First-principles data

tetragonal Ni<sub>2</sub>Nb<sub>3</sub> (I4/mmm), (110) slab, 4.5 Å film | OFR2 | DOS within ~0.2 eV of E<sub>F</sub> 1.239 states/eV per atom
trigonal InCuAg<sub>4</sub> (P3m1), (11-20) slab, 8.8 Å film | HSE06 hybrid DFT (remark: doubtful) | DOS within ~0.2 eV of E<sub>F</sub> 0.357 states/eV per atom
rhombohedral Bi<sub>2</sub>SnHg (R-3m), (11-20) slab, 8.8 Å film | rev-vdW-DF2 | DOS within ~0.2 eV of E<sub>F</sub> 0.690 states/eV per atom
hexagonal BaSi<sub>2</sub> (barium silicide) (P6/mmm), (10-11) slab, 17.3 Å film | GGA-PBEsol | DOS within ~0.2 eV of E<sub>F</sub> 0.405 states/eV per atom
orthorhombic La<sub>2</sub>Sb (Pnma), (001) slab, 21.0 Å film | HSE06 hybrid DFT | DOS within ~0.2 eV of E<sub>F</sub> 0.884 states/eV per atom
V4Ni2P3, (010) film, about 10 Å thick ({10-10} on the underlying hexagonal axes), with Ta for the outermost V | HSEsol | DOS within ~0.2 eV of E<sub>F</sub> 0.464 states/eV per atom
tetragonal Au<sub>8</sub>Co (I4/mmm), (100) slab, 17.4 Å film | r2SCAN meta-GGA (remark: not the ground state; doubtful: the cells may be in different spin or electronic states, so their differences needn't come from the stated change) | DOS within ~0.2 eV of E<sub>F</sub> 0.361 states/eV per atom | spin polarisation of the electronic states near the Fermi level -27.53 % | largest single-site spin moment (m<sub>max</sub>) 2.350 μ_B
VO (P4/nmm), (100) surface, 12.6 Å film | HISS | DOS within ~0.2 eV of E<sub>F</sub> 0.184 states/eV per atom
W2IrPt (P4/mmm), (110) surface, 9.6 Å film | r2SCAN meta-GGA (remark: doubtful) | DOS within ~0.2 eV of E<sub>F</sub> 0.763 states/eV per atom
anticotunnite dimagnesium silicide, (001) slab, 4.0 Å film | optB86b-vdW | DOS within ~0.2 eV of E<sub>F</sub> 0.099 states/eV per atom
tetragonal W<sub>3</sub>V<sub>4</sub> (I4/mmm), (001) slab, 10.6 Å film | optB88-vdW | DOS within ~0.2 eV of E<sub>F</sub> 1.357 states/eV per atom
tetragonal CoSmSb<sub>2</sub> (P4/nmm), (100) slab, 8.6 Å film | GGA-PBEsol | DOS within ~0.2 eV of E<sub>F</sub> 2.617 states/eV per atom | spin polarisation of the electronic states near the Fermi level 87.12 % | largest single-site spin moment (m<sub>max</sub>) 5.617 μ_B